{"compound": "Ga-doped 3C-SiC (F-43m, 4.5×10²⁰ cm⁻³, 0.926% of C sites substituted)", "system": "without spin-orbit coupling, periodic arrangement of neutral dopant atoms, undoped bulk r2SCAN cell dimensions", "method": "DFT (r2SCAN)", "remark": "not checked against measurements", "magnetic moment per dopant atom [Bohr magnetons]": 1, "local spin moment m_Ga [Bohr magnetons]": 0.22, "contribution of Ga's neighbours to the magnetic moment [Bohr magnetons]": 0.16}
{"compound": "bulk InP (F-43m) in which Ge substitutes for 6.25% of the In (N_Ge = 1.2×10²¹ cm⁻³)", "system": "non-SOC calculation, ordered array of charge-neutral dopants, undoped r2SCAN+rVV10 cell parameters", "method": "HSE06 on r²SCAN geometries", "remark": "not checked against measurements; its carriers are neither clearly free nor bound", "magnetic moment per dopant atom [Bohr magnetons]": 0.50, "local spin moment m_Ge [Bohr magnetons]": 0.08, "contribution of Ge's neighbours to the magnetic moment [Bohr magnetons]": 0.16}
{"compound": "Ge-doped GaN (P63mc, 2.78% of N sites substituted, 1.2×10²¹ cm⁻³)", "system": "without spin-orbit coupling, periodic arrangement of neutral dopant atoms, undoped bulk r2SCAN cell dimensions", "method": "HSE06 on r²SCAN geometries", "remark": "not checked against measurements", "magnetic moment per dopant atom [Bohr magnetons]": 1, "local spin moment m_Ge [Bohr magnetons]": 0.27, "contribution of Ge's neighbours to the magnetic moment [Bohr magnetons]": 0.16}
{"compound": "P6_3mc GaN with a substitutional Ge_N concentration of 6.1×10²⁰ cm⁻³ (1.39% of N sites)", "system": "without spin-orbit coupling, periodic arrangement of neutral dopant atoms, undoped bulk r2SCAN cell dimensions", "method": "TASK on r²SCAN geometries", "remark": "not checked against measurements", "magnetic moment per dopant atom [Bohr magnetons]": 1, "local spin moment m_Ge [Bohr magnetons]": 0.26, "contribution of Ge's neighbours to the magnetic moment [Bohr magnetons]": 0.15}
{"compound": "4H-SiC:N (P63mc, 1.56% of Si sites, [N] = 7.6×10²⁰ cm⁻³)", "system": "neutral dopants periodically arranged on quasi-cubic sites (4 C neighbors, C_s symmetry), undoped lattice constants from r2SCAN, SOC omitted", "method": "TASK on r²SCAN geometries", "remark": "not checked against measurements; another form is close in energy, and other methods may prefer it", "magnetic moment per dopant atom [Bohr magnetons]": 1, "local spin moment m_N [Bohr magnetons]": 0.26, "contribution of N's neighbours to the magnetic moment [Bohr magnetons]": 0.27}
{"compound": "In-doped 3C-SiC (F-43m) with 3.12% of the C sites substituted (1.5×10²¹ cm⁻³)", "system": "without spin-orbit coupling, periodic arrangement of neutral dopant atoms, undoped bulk r2SCAN cell dimensions", "method": "LAK on r²SCAN geometries", "remark": "not checked against measurements", "magnetic moment per dopant atom [Bohr magnetons]": 1, "local spin moment m_In [Bohr magnetons]": 0.31, "contribution of In's neighbours to the magnetic moment [Bohr magnetons]": 0.18}
{"compound": "tungsten-doped R3m InGaZnO4 with a dopant concentration of 3.1×10²¹ cm⁻³ (25% of the gallium sites)", "system": "Ga/Zn layer-ordered crystal, periodic neutral dopants on C_s sites, pristine r2SCAN cell, no SOC", "method": "HSE06 on r²SCAN geometries", "remark": "not checked against measurements; another form is close in energy, and other methods may prefer it; dopant states pin the Fermi level, so the carrier count is an estimate", "magnetic moment per dopant atom [Bohr magnetons]": 2.93, "local spin moment m_W [Bohr magnetons]": 2.01, "contribution of W's neighbours to the magnetic moment [Bohr magnetons]": 0.16}
{"compound": "P6_3mc GaN with a substitutional Cd_Ga concentration of 9.2×10²⁰ cm⁻³ (2.08% of Ga sites)", "system": "without spin-orbit coupling, periodic arrangement of neutral dopant atoms, undoped bulk r2SCAN cell dimensions", "method": "DFT (r2SCAN)", "remark": "not checked against measurements", "magnetic moment per dopant atom [Bohr magnetons]": 0.54, "local spin moment m_Cd [Bohr magnetons]": 0.02, "contribution of Cd's neighbours to the magnetic moment [Bohr magnetons]": 0.19}
{"compound": "2H-MoS2 (P63/mmc) containing 2.3×10²¹ cm⁻³ substitutional Br_S defects (6.25% of S sites)", "system": "bulk layered structure, periodically repeated neutral impurities, r2SCAN+rVV10 lattice of the pure host, spin-orbit coupling not included", "method": "TASK on r²SCAN+rVV10 geometries", "remark": "not checked against measurements; its carriers are neither clearly free nor bound", "magnetic moment per dopant atom [Bohr magnetons]": 0.60, "local spin moment m_Br [Bohr magnetons]": 0.04, "contribution of Br's neighbours to the magnetic moment [Bohr magnetons]": 0.65}
{"compound": "4H-SiC:N (P63mc, [N] = 3.0×10²¹ cm⁻³, 6.25% of Si sites)", "system": "neutral dopants periodically arranged on quasi-cubic sites (4 C neighbors, C_s symmetry), undoped lattice constants from r2SCAN, SOC omitted", "method": "LAK on r²SCAN geometries", "remark": "not checked against measurements; another form is close in energy, and other methods may prefer it", "magnetic moment per dopant atom [Bohr magnetons]": 1, "local spin moment m_N [Bohr magnetons]": 0.35, "contribution of N's neighbours to the magnetic moment [Bohr magnetons]": 0.21}
{"compound": "SnO2 (P42/mnm) at a substitutional Bi doping level of 5.7×10²⁰/cm³ (2.08% of Sn positions)", "system": "without spin-orbit coupling, periodic arrangement of neutral dopant atoms, undoped bulk r2SCAN cell dimensions", "method": "TASK on r²SCAN geometries", "remark": "not checked against measurements", "magnetic moment per dopant atom [Bohr magnetons]": 1, "local spin moment m_Bi [Bohr magnetons]": 0.30, "contribution of Bi's neighbours to the magnetic moment [Bohr magnetons]": 0.62}
{"compound": "4H-SiC:B (P63mc, 0.781% of C sites, [B] = 3.8×10²⁰ cm⁻³)", "system": "dopants: neutral and periodic, site: quasi-cubic, neighbors: 4 Si, lattice: undoped r2SCAN, site symmetry: 3m, SOC: off", "method": "TASK on r²SCAN geometries", "remark": "not checked against measurements; another form is close in energy, and other methods may prefer it; its carriers are neither clearly free nor bound", "magnetic moment per dopant atom [Bohr magnetons]": 0.64, "local spin moment m_B [Bohr magnetons]": 0.10, "contribution of B's neighbours to the magnetic moment [Bohr magnetons]": 0.06}